Compound	Theory	Shortest adsorbate-to-substrate P–Rh bond distance [angstrom]	Longest phosphorus-hydrogen bond length in the adsorbate [angstrom]
PH3 adsorbed on Rh(211)	rev-vdW-DF2	2.23	1.43